Simulation summary

With r2SCAN+rVV10, we obtain for Nb₃Te₅ in P1 a total spin moment M_spin with spin–orbit coupling (SOC) of 0.27 μB per formula unit.
With r2SCAN, we obtain for Pt₃Ni₃Mo₂ in Immm a total spin moment M_spin with spin–orbit coupling (SOC) of 0.92 μB per formula unit.
Calculations on Al₂Pt₆Ca₃ in Im3̄m with r2SCAN yield a total spin moment M_spin with spin–orbit coupling (SOC) of 0.29 μB per formula unit.
Calculations on BiBa₇Te₅ in Cmcm with r2SCAN+rVV10 yield a total spin moment M_spin with spin–orbit coupling (SOC) of 0.92 μB per formula unit.